Simulation summary

Formula  Space group  System  Functional  Result
BaCu2O2  I41/amd  (001) surface, ending in half a plane of Ba over O  DFT (r2SCAN)  outer atoms move out from slab middle (Ba) 0.11 Å
aeschynite-type CaTa₂O₆ (010) surface  -  terminated by half a plane of CaO₂ over O  DFT (r2SCAN)  outer atoms move out from slab middle (Ca) -0.13 Å; outer atoms move out from slab middle (O) 0.01 Å